Simulation summary

Lu3RhO6 (P21/c), (112) surface
functional: r2SCAN+rVV10
surface energy: 1.75 J/m2

SrPdSi (P213), (210) surface
functional: DFT-r2SCAN
surface energy: 1.09 J/m2

Tl4SnS4(100) surface (P2/m)
functional: r2SCAN+rVV10
surface energy: 0.22 J/m2

Lu2Fe3Ru(10-12) surface (P63/mmc)
functional: DFT-r2SCAN
surface energy: 1.86 J/m2

Li3CuTe2(001) surface (P-4m2)
functional: r2SCAN+rVV10
surface energy: 0.42 J/m2

Cm6NiSb2 (Immm), (001) surface
functional: DFT-r2SCAN
surface energy: 0.69 J/m2

WC-type VN(30-31) surface
functional: DFT-r2SCAN
surface energy: 3.32 J/m2

Ag3Mn(NO3)F6 (P1), (-111) surface
functional: DFT-r2SCAN
remark: may be polar
surface energy: 0.37 J/m2

MgAlNbWN4 (Pmma), (100) surface
functional: DFT-r2SCAN
surface energy: 2.85 J/m2

VMn2C(021) surface (Pnma)
functional: DFT-r2SCAN
surface energy: 2.10 J/m2

Y2Rh3AuZn2(001) surface (P4/mmm)
functional: r2SCAN+rVV10
surface energy: 1.53 J/m2

Co2MnSi(010) surface (Cmcm)
functional: DFT-r2SCAN
surface energy: 2.22 J/m2

ErFe4Si2(110) surface (Pnnm)
functional: DFT-r2SCAN
surface energy: 1.94 J/m2

Mo3Mn(104) surface (P4/mmm)
functional: DFT-r2SCAN
surface energy: 2.65 J/m2

CrGa(210) surface (Pnma)
functional: DFT-r2SCAN
surface energy: 1.12 J/m2

FeV2O4(101) surface (Fd-3m)
functional: r2SCAN+rVV10
remark: may be polar
surface energy: 1.74 J/m2

NaLi3Hg2O4(011) surface (Pm)
functional: DFT-r2SCAN
surface energy: 0.42 J/m2

SrMn2Co2Al2Ge2(001) surface (P4mm)
functional: DFT-r2SCAN
surface energy: 0.99 J/m2

HfSb(100) surface (P213)
functional: DFT-PBEsol
surface energy: 1.31 J/m2

Mn3Pd(310) surface (Pm-3n)
functional: DFT-r2SCAN
surface energy: 1.71 J/m2

Bi2Fe3O7(001) surface (P21)
functional: r2SCAN+rVV10
surface energy: 1.02 J/m2

NbFeBe4 (F-43m), (311) surface
functional: DFT-r2SCAN
surface energy: 2.59 J/m2

Cs9MgAs8Cl7(001) surface (P-42m)
functional: r2SCAN+rVV10
surface energy: 0.10 J/m2

As2Te3 (R3c), (01-18) surface
functional: r2SCAN+rVV10
surface energy: 0.26 J/m2